Simulation summary

Calculations on SrAgO2 [C2/m] (+2.4% uniaxial strain along [001]) with DFT (PBEsol) yield a lowest optical phonon at the zone centre (negative if imaginary) of 67.30 cm⁻¹. With DFT (PBEsol), we obtain for AlAg6Mg [P4/mmm] a lowest optical phonon at the zone centre (negative if imaginary) of 59.13 cm⁻¹, a resistivity from phonons at 300 K (in the basal plane) of 5.924 μΩ cm, a resistivity from phonons at 300 K (along c) of 4.830 μΩ cm, an electron-phonon coupling constant λ of 0.267 and an electrons' mean free path at 300 K of 19.01 nm.